First-principles data

compound & symmetry & functional & N(E$_{F}$) [per eV per atom] \\
\hline
TiZnAl & Imma, #74 & DFT (r2SCAN) & 0.45 \\
Ag$_{8}$In$_{2}$Ga & C2/m, #12 & DFT (r2SCAN) & 0.28 \\
ordered Ba$_{0.5}$Sr$_{0.5}$Al$_{2}$ & Imm2, #44 & DFT (r2SCAN) & 0.13 \\
ordered Hf$_{2.5}$Ti$_{2.5}$Sn$_{3}$ & Amm2, #38 & DFT (r2SCAN) & 0.58 \\
La$_{4}$SnAs$_{2}$Se & P2/m, #10 & r2SCAN+rVV10 & 0.19 \\
Ni$_{2}$RhBi$_{4}$ & C2/m, #12 & DFT (r2SCAN) & 0.50 \\
BaPd & P6$_{3}$/mmc, #194 & DFT (r2SCAN) & 0.23 \\
CaIn2Sn2 & Cmcm & DFT (r2SCAN) & 0.54 \\
NiIr$_{2}$F$_{9}$ & P321, #150 & r2SCAN+U & 0.28 \\
Ba$_{4}$SbSe$_{2}$ & I4$_{1}$/amd, #141 & r2SCAN+rVV10 & 0.37 \\
Ba$_{4}$GaNb$_{3}$O$_{12}$ & Im$\bar{3}$m, #229 & DFT (r2SCAN) & 0.24 \\
Sr$_{2}$PtZn$_{6}$ & P$\bar{3}$m1, #164 & DFT (r2SCAN) & 0.38 \\
La$_{4}$ScTe$_{5}$ & R$\bar{3}$m, #166 & r2SCAN+rVV10 & 0.69 \\
BaSrPd$_{4}$Sn$_{2}$ & P$\bar{6}$m2, #187 & DFT (r2SCAN) & 0.56 \\
Zr$_{6}$IrAu & I4/mmm, #139 & DFT (r2SCAN) & 0.69 \\
InTiS2 & R-3m & DFT (r2SCAN) & 0.53 \\
Y$_{2}$PtAu$_{3}$Al$_{4}$ & P$\bar{4}$m2, #115 & DFT (r2SCAN) & 0.42 \\
Mg$_{3}$PdAg$_{2}$ & P$\bar{3}$m1, #164 & DFT (r2SCAN) & 0.32 \\
YNi$_{4}$Pt & F$\bar{4}$3m, #216 & DFT (r2SCAN) & 1.02 \\
Ca$_{2}$Ni$_{2}$GaC & Immm, #71 & DFT (r2SCAN) & 0.40 \\
BaZnAm2S5 & I4/mcm & DFT (r2SCAN) & 0.62 \\
Ca$_{3}$Zn$_{2}$ & P4$_{2}$/mnm, #136 & DFT (r2SCAN) & 0.52 \\
Ba$_{3}$Ag$_{2}$Au & Cmmm, #65 & DFT (r2SCAN) & 0.92 \\
La3SiSb & Cmmm & r2SCAN+rVV10 & 0.45 \\